outward migration of C at the Si-terminated (021) surface of C49-TiSi₂, axes a < c < b, 1.2 C atoms/nm², from its most stable site 2.37 to 4.73 Å deep to that up to 2.37 Å deep; rev-vdW-DF2 (remark: not checked against measurements; the real surface would probably be partly covered by its own adatoms; a lower route may have been missed; not the effective barrier, as the route passes a lower minimum that would trap the atom); energy of the saddle point relative to the starting site (without zero-point energy) 1.78 eV
MgO, S at the O position, charge +1, spin 1/2, about D2h symmetry, nucleus: O with 6 Mg at 2.08 to 2.11 Å, 5.93 Å from the atom with the most spin, mean of 2 alike; r²SCAN on HSE06 geometries; quadrupole coupling eQVzz/h of ¹⁷O -0.38 MHz; net spin on the atom (in its Voronoi cell) 0.014 electrons